Relaxed structures from a DFT study of Co on C's site at the Lomer edge dislocation in C (Fd-3m)

They can include metastable forms and reference structures, such as a clean host or a free molecule. Learned potentials proposed many of the starting structures, and made any amorphous part.

The defect in the dipole's cell (C559Co, charge -1, net moment 2 μB), relaxed in r2SCAN:
560
Lattice="12.608 -12.6352 -1.2587 12.6073 12.6352 1.2585 0 0 10.0687" pbc="T T T"
C 12.614 -11.268 0.001
C 13.983 -10.378 0
C 11.478 -10.326 0.004
C 12.91 -7.664 0
C 15.446 -7.689 0
C 7.975 -7.568 0
C 10.436 -7.63 0
C 11.686 -6.757 0
C 14.19 -6.769 0
C 16.749 -6.787 0.001
C 6.722 -6.734 0
C 9.223 -6.74 0
C 5.482 -4.231 0
C 7.962 -4.231 0
C 10.396 -4.132 0
C 12.861 -4.069 0
C 15.408 -4.03 0
C 18.018 -4.001 0.013
C 20.642 -4.001 0.013
C 6.722 -3.433 0
C 4.311 -3.304 0
C 9.132 -3.304 0
C 11.553 -3.189 0
C 14.054 -3.145 -0.001
C 16.636 -3.079 -0.003
C 22.023 -3.079 -0.003
C 5.923 -0.848 0
C 7.521 -0.848 0
C 0.991 -0.469 0
C 3.499 -0.545 0
C 9.945 -0.545 0
C 12.453 -0.469 0
C 14.977 -0.412 0.002
C 23.682 -0.412 0.002
C 17.526 -0.268 -0.003
C 21.133 -0.268 -0.003
C 19.33 -3.131 0.078
C 19.33 -2.097 1.245
C 17.739 -1.176 1.247
C 20.92 -1.176 1.247
C 12.471 -12.157 1.259
C 14.067 -9.484 1.259
C 11.565 -9.437 1.26
C 12.87 -8.559 1.259
C 15.412 -8.602 1.259
C 10.401 -8.499 1.259
C 6.722 -5.9 1.258
C 9.222 -5.893 1.258
C 11.685 -5.874 1.258
C 14.188 -5.861 1.258
C 16.747 -5.863 1.264
C 19.33 -5.86 1.262
C 5.469 -5.066 1.258
C 7.975 -5.066 1.258
C 10.434 -5.002 1.258
C 12.905 -4.966 1.258
C 15.442 -4.946 1.259
C 18.019 -4.927 1.266
C 6.722 -2.625 1.258
C 4.378 -2.438 1.258
C 9.066 -2.438 1.258
C 11.463 -2.296 1.258
C 13.97 -2.25 1.258
C 16.57 -2.181 1.256
C 22.09 -2.181 1.256
C 5.637 -1.675 1.258
C 7.807 -1.675 1.258
C 3.317 -1.433 1.258
C 10.127 -1.433 1.258
C 12.598 -1.357 1.259
C 15.126 -1.303 1.258
C 23.533 -1.303 1.258
C 5.169 1.188 1.258
C 8.275 1.188 1.258
C 2.537 1.312 1.258
C 10.907 1.312 1.258
C 13.438 1.367 1.259
C 15.902 1.451 1.263
C 22.757 1.451 1.263
C 18.241 1.677 1.256
C 20.418 1.677 1.256
C 6.722 2.073 1.258
C 3.976 2.184 1.258
C 9.467 2.184 1.258
C 12.068 2.257 1.259
C 14.574 2.309 1.263
C 16.979 2.443 1.259
C 21.68 2.443 1.259
C 19.329 2.626 1.258
C 5.426 4.9 1.259
C 8.017 4.9 1.259
C 10.606 4.946 1.259
C 13.141 4.972 1.258
C 15.615 5.005 1.259
C 18.076 5.068 1.259
C 6.722 5.839 1.259
C 9.302 5.848 1.259
C 11.862 5.866 1.258
C 14.365 5.878 1.258
C 16.828 5.895 1.258
C 15.655 8.504 1.258
C 10.643 8.605 1.258
C 13.19 8.566 1.259
C 14.498 9.446 1.258
C 11.997 9.49 1.258
C 12.611 -11.27 2.517
C 13.982 -10.379 2.517
C 11.474 -10.331 2.517
C 12.91 -7.663 2.517
C 15.444 -7.691 2.518
C 7.975 -7.567 2.517
C 10.436 -7.629 2.517
C 11.686 -6.757 2.517
C 14.189 -6.77 2.517
C 16.747 -6.788 2.519
C 6.722 -6.734 2.517
C 9.223 -6.74 2.517
C 5.481 -4.231 2.517
C 7.962 -4.231 2.517
C 10.397 -4.132 2.517
C 12.864 -4.069 2.517
C 15.409 -4.032 2.517
C 18.012 -3.976 2.517
C 20.647 -3.976 2.517
C 6.722 -3.433 2.517
C 4.311 -3.304 2.517
C 9.133 -3.304 2.517
C 11.555 -3.189 2.517
C 14.059 -3.146 2.517
C 16.643 -3.087 2.516
C 22.016 -3.087 2.516
C 19.33 -2.999 2.523
C 5.923 -0.848 2.517
C 7.521 -0.848 2.517
C 0.985 -0.47 2.517
C 3.497 -0.545 2.517
C 9.947 -0.545 2.517
C 12.459 -0.47 2.517
C 14.991 -0.42 2.517
C 23.668 -0.42 2.517
C 17.598 -0.31 2.514
C 21.061 -0.31 2.514
C 5 0.311 2.517
C 8.443 0.311 2.517
C 2.395 0.427 2.517
C 11.049 0.427 2.517
C 13.581 0.478 2.517
C 16.09 0.556 2.518
C 22.569 0.556 2.518
C 18.527 0.847 2.514
C 20.132 0.847 2.514
C 6.722 2.996 2.517
C 4.042 3.088 2.517
C 9.401 3.088 2.517
C 11.984 3.152 2.517
C 14.486 3.198 2.518
C 16.915 3.307 2.517
C 21.744 3.307 2.517
C 19.329 3.433 2.517
C 5.408 3.968 2.517
C 8.035 3.968 2.517
C 10.639 4.033 2.517
C 13.182 4.076 2.518
C 15.65 4.136 2.518
C 18.088 4.232 2.517
C 20.57 4.232 2.517
C 16.829 6.742 2.517
C 9.305 6.772 2.523
C 11.863 6.774 2.517
C 14.366 6.761 2.517
C 15.617 7.633 2.517
C 8.032 7.708 2.524
C 10.61 7.689 2.517
C 13.146 7.669 2.517
C 14.588 10.339 2.517
C 12.081 10.385 2.517
C 13.453 11.278 2.517
C 12.471 -12.157 3.775
C 14.067 -9.484 3.775
C 11.565 -9.437 3.774
C 12.869 -8.56 3.774
C 15.41 -8.604 3.775
C 10.401 -8.499 3.775
C 6.722 -5.899 3.775
C 9.223 -5.893 3.775
C 11.686 -5.874 3.775
C 14.189 -5.862 3.775
C 16.749 -5.856 3.775
C 19.33 -5.85 3.775
C 5.469 -5.066 3.775
C 7.975 -5.066 3.775
C 10.434 -5.002 3.775
C 12.906 -4.966 3.775
C 15.442 -4.945 3.775
C 18.031 -4.907 3.775
C 6.722 -2.625 3.775
C 4.377 -2.438 3.775
C 9.067 -2.438 3.775
C 11.465 -2.296 3.775
C 13.975 -2.251 3.775
C 16.578 -2.183 3.775
C 22.081 -2.184 3.775
C 19.33 -2.077 3.775
C 5.637 -1.675 3.775
C 7.807 -1.675 3.775
C 3.316 -1.433 3.775
C 10.128 -1.433 3.775
C 12.601 -1.358 3.775
C 15.133 -1.305 3.775
C 23.525 -1.305 3.775
C 17.766 -1.186 3.775
C 20.892 -1.186 3.775
C 5.168 1.188 3.775
C 8.276 1.188 3.775
C 2.535 1.311 3.775
C 10.908 1.311 3.775
C 13.441 1.365 3.775
C 15.914 1.44 3.775
C 22.745 1.44 3.775
C 18.243 1.673 3.775
C 20.417 1.673 3.775
C 6.722 2.072 3.775
C 3.975 2.184 3.775
C 9.468 2.184 3.775
C 12.07 2.256 3.775
C 14.577 2.305 3.775
C 16.982 2.44 3.775
C 21.677 2.44 3.775
C 19.329 2.623 3.775
C 5.426 4.901 3.777
C 8.018 4.901 3.777
C 10.607 4.944 3.777
C 13.141 4.972 3.775
C 15.615 5.006 3.775
C 18.076 5.068 3.775
C 6.722 5.841 3.777
C 9.304 5.847 3.778
C 11.862 5.865 3.776
C 14.365 5.879 3.775
C 16.829 5.895 3.775
C 15.654 8.504 3.775
C 10.643 8.603 3.775
C 13.188 8.566 3.776
C 14.496 9.446 3.775
C 11.992 9.489 3.775
C 12.614 -11.268 5.033
C 13.983 -10.379 5.033
C 11.478 -10.327 5.029
C 12.91 -7.664 5.033
C 15.444 -7.691 5.032
C 7.975 -7.568 5.034
C 10.436 -7.63 5.034
C 11.686 -6.757 5.034
C 14.189 -6.77 5.033
C 16.747 -6.788 5.032
C 6.722 -6.734 5.034
C 9.223 -6.74 5.034
C 5.481 -4.231 5.034
C 7.962 -4.231 5.034
C 10.397 -4.132 5.034
C 12.863 -4.069 5.034
C 15.409 -4.032 5.034
C 18.012 -3.976 5.033
C 20.648 -3.976 5.033
C 6.722 -3.433 5.034
C 4.311 -3.304 5.034
C 9.133 -3.304 5.034
C 11.555 -3.189 5.034
C 14.059 -3.146 5.034
C 16.643 -3.087 5.035
C 22.016 -3.087 5.035
C 19.33 -2.999 5.028
C 5.923 -0.848 5.034
C 7.521 -0.848 5.034
C 0.985 -0.47 5.034
C 3.497 -0.546 5.034
C 9.947 -0.545 5.034
C 12.459 -0.47 5.034
C 14.991 -0.42 5.033
C 23.668 -0.42 5.033
C 17.598 -0.31 5.037
C 21.061 -0.31 5.037
C 5 0.311 5.034
C 8.444 0.311 5.034
C 2.395 0.426 5.034
C 11.049 0.427 5.034
C 13.581 0.478 5.033
C 16.09 0.556 5.033
C 22.569 0.556 5.033
C 18.527 0.847 5.037
C 20.132 0.847 5.037
C 6.722 2.996 5.034
C 4.041 3.087 5.034
C 9.402 3.087 5.034
C 11.985 3.151 5.034
C 14.487 3.198 5.032
C 16.915 3.307 5.033
C 21.743 3.307 5.033
C 19.329 3.433 5.034
C 5.408 3.967 5.034
C 8.035 3.967 5.034
C 10.641 4.032 5.034
C 13.182 4.075 5.033
C 15.651 4.136 5.033
C 18.088 4.232 5.033
C 20.57 4.232 5.033
C 16.829 6.742 5.034
C 9.302 6.779 5.034
C 11.863 6.773 5.034
C 14.366 6.761 5.034
C 15.617 7.634 5.034
C 8.021 7.728 5.034
C 10.609 7.69 5.034
C 13.145 7.669 5.034
C 14.586 10.339 5.034
C 12.077 10.384 5.034
C 13.45 11.277 5.034
C 12.475 -12.157 6.291
C 14.067 -9.484 6.292
C 11.565 -9.437 6.292
C 12.869 -8.56 6.292
C 15.412 -8.602 6.292
C 10.401 -8.499 6.292
C 6.722 -5.9 6.292
C 9.222 -5.893 6.292
C 11.685 -5.874 6.292
C 14.188 -5.862 6.292
C 16.747 -5.863 6.286
C 19.33 -5.86 6.289
C 5.469 -5.066 6.292
C 7.975 -5.066 6.292
C 10.434 -5.002 6.292
C 12.905 -4.966 6.292
C 15.442 -4.946 6.292
C 18.019 -4.927 6.285
C 6.722 -2.625 6.292
C 4.378 -2.438 6.292
C 9.066 -2.438 6.292
C 11.463 -2.296 6.292
C 13.97 -2.25 6.292
C 16.57 -2.181 6.295
C 22.09 -2.181 6.295
C 19.33 -2.097 6.306
C 5.637 -1.675 6.292
C 7.807 -1.675 6.292
C 3.317 -1.433 6.292
C 10.127 -1.433 6.292
C 12.598 -1.357 6.292
C 15.126 -1.303 6.292
C 23.533 -1.303 6.292
C 17.739 -1.176 6.304
C 20.92 -1.177 6.304
C 5.168 1.188 6.292
C 8.275 1.188 6.292
C 2.536 1.311 6.292
C 10.907 1.311 6.292
C 13.438 1.367 6.291
C 15.902 1.451 6.287
C 22.757 1.451 6.287
C 18.241 1.677 6.295
C 20.418 1.677 6.295
C 6.722 2.072 6.292
C 3.975 2.184 6.292
C 9.468 2.184 6.292
C 12.069 2.256 6.292
C 14.574 2.309 6.288
C 16.979 2.443 6.291
C 21.68 2.443 6.291
C 19.329 2.626 6.293
C 5.426 4.901 6.291
C 8.018 4.9 6.291
C 10.607 4.944 6.291
C 13.142 4.971 6.292
C 15.615 5.005 6.292
C 18.076 5.068 6.292
C 6.722 5.841 6.291
C 9.304 5.847 6.29
C 11.862 5.865 6.292
C 14.365 5.878 6.292
C 16.829 5.895 6.292
C 15.654 8.504 6.292
C 10.643 8.603 6.293
C 13.188 8.566 6.292
C 14.496 9.446 6.292
C 11.992 9.489 6.293
C 16.749 -6.787 7.55
C 18.018 -4.001 7.537
C 20.642 -4.001 7.537
C 19.33 -3.132 7.472
C 14.977 -0.412 7.549
C 23.682 -0.412 7.548
C 13.576 0.479 7.55
C 16.073 0.573 7.535
C 22.586 0.574 7.535
C 9.305 6.772 7.545
C 8.032 7.708 7.544
C 12.614 -11.268 7.551
C 13.983 -10.378 7.551
C 11.477 -10.328 7.551
C 12.91 -7.664 7.551
C 15.445 -7.69 7.551
C 7.975 -7.567 7.551
C 10.437 -7.63 7.551
C 11.686 -6.757 7.551
C 14.19 -6.769 7.551
C 6.722 -6.734 7.551
C 9.223 -6.74 7.551
C 5.482 -4.231 7.551
C 7.962 -4.231 7.551
C 10.396 -4.132 7.551
C 12.861 -4.069 7.55
C 15.408 -4.03 7.551
C 6.722 -3.433 7.551
C 4.311 -3.304 7.551
C 9.132 -3.304 7.551
C 11.553 -3.189 7.551
C 14.054 -3.145 7.551
C 16.636 -3.079 7.553
C 22.023 -3.079 7.553
C 5.923 -0.848 7.551
C 7.521 -0.848 7.551
C 0.991 -0.469 7.551
C 3.499 -0.545 7.551
C 9.945 -0.545 7.551
C 12.453 -0.469 7.551
C 17.525 -0.268 7.553
C 21.133 -0.269 7.553
C 5.001 0.311 7.551
C 8.443 0.311 7.551
C 2.396 0.427 7.551
C 11.047 0.427 7.551
C 18.514 0.849 7.553
C 20.145 0.849 7.553
C 6.722 2.996 7.551
C 4.042 3.088 7.551
C 9.401 3.088 7.551
C 11.984 3.151 7.551
C 14.487 3.198 7.55
C 16.915 3.308 7.551
C 21.744 3.308 7.551
C 19.329 3.435 7.551
C 5.408 3.968 7.551
C 8.035 3.968 7.551
C 10.639 4.033 7.551
C 13.182 4.075 7.551
C 15.65 4.136 7.551
C 18.088 4.233 7.551
C 20.571 4.233 7.551
C 16.829 6.742 7.551
C 11.863 6.773 7.551
C 14.366 6.761 7.551
C 15.617 7.633 7.551
C 10.61 7.689 7.551
C 13.146 7.669 7.551
C 14.588 10.339 7.551
C 12.081 10.385 7.551
C 13.453 11.278 7.551
C 12.475 -12.156 8.811
C 14.068 -9.483 8.81
C 11.565 -9.437 8.811
C 12.869 -8.56 8.81
C 15.412 -8.602 8.81
C 10.401 -8.499 8.81
C 6.722 -5.9 8.81
C 9.223 -5.893 8.81
C 11.686 -5.874 8.81
C 14.19 -5.861 8.81
C 16.752 -5.858 8.81
C 19.33 -5.86 8.81
C 5.469 -5.066 8.81
C 7.975 -5.066 8.81
C 10.434 -5.002 8.81
C 12.906 -4.965 8.81
C 15.444 -4.944 8.81
C 18.031 -4.922 8.81
C 6.722 -2.625 8.81
C 4.379 -2.438 8.81
C 9.065 -2.438 8.81
C 11.458 -2.296 8.81
C 13.951 -2.246 8.81
C 16.521 -2.154 8.81
C 22.138 -2.154 8.81
Co 19.33 -1.903 8.809
C 5.637 -1.675 8.81
C 7.806 -1.675 8.81
C 3.319 -1.433 8.81
C 10.124 -1.433 8.81
C 12.59 -1.358 8.81
C 15.1 -1.306 8.81
C 23.559 -1.306 8.81
C 17.587 -1.086 8.81
C 21.072 -1.086 8.81
C 5.169 1.189 8.81
C 8.275 1.188 8.81
C 2.537 1.312 8.81
C 10.907 1.312 8.81
C 13.438 1.367 8.81
C 15.904 1.45 8.81
C 22.755 1.45 8.81
C 18.242 1.678 8.81
C 20.417 1.679 8.81
C 6.722 2.072 8.81
C 3.976 2.184 8.81
C 9.467 2.184 8.81
C 12.068 2.257 8.81
C 14.575 2.307 8.81
C 16.979 2.443 8.81
C 21.68 2.443 8.81
C 19.329 2.627 8.81
C 5.426 4.9 8.809
C 8.017 4.9 8.809
C 10.606 4.946 8.809
C 13.141 4.971 8.81
C 15.615 5.006 8.81
C 18.076 5.068 8.81
C 6.722 5.839 8.809
C 9.302 5.848 8.809
C 11.862 5.866 8.81
C 14.365 5.878 8.81
C 16.828 5.895 8.81
C 15.655 8.503 8.809
C 10.643 8.605 8.81
C 13.19 8.566 8.809
C 14.498 9.446 8.809
C 11.997 9.49 8.81
C 5.001 0.311 10.068
C 8.443 0.311 10.068
C 2.397 0.427 10.069
C 11.047 0.427 10.069
C 13.576 0.479 10.069
C 16.073 0.573 10.084
C 22.586 0.574 10.084
C 18.514 0.849 10.066
C 20.145 0.849 10.066
C 6.722 2.996 10.068
C 4.042 3.088 10.068
C 9.401 3.088 10.068
C 11.984 3.152 10.068
C 14.487 3.198 10.069
C 16.914 3.308 10.069
C 21.744 3.308 10.069
C 19.329 3.435 10.068
C 5.408 3.968 10.068
C 8.035 3.968 10.068
C 10.639 4.033 10.068
C 13.182 4.075 10.069
C 15.65 4.136 10.069
C 18.088 4.233 10.069
C 20.571 4.233 10.069
C 16.829 6.742 10.068
C 9.3 6.777 10.068
C 11.862 6.774 10.068
C 14.366 6.761 10.068
C 15.617 7.633 10.068
C 8.02 7.713 10.068
C 10.608 7.691 10.068
C 13.146 7.67 10.068
C 14.593 10.34 10.068
C 12.1 10.389 10.068
C 13.461 11.277 10.068
